Simulation summary

formula  case  theory  remark  adsorption energy (negative if bound) [eV]
SiMe3(NMe2) adsorbed on Si(100)-(2×1), with one OH and one H on each dimer, and every OH on the same side of the row  coverage 0.85 × 10¹⁴ cm⁻², molecular state  CCSD(T)-corrected RPA+rSE//r2SCAN+rVV10  not checked against measurements  -0.73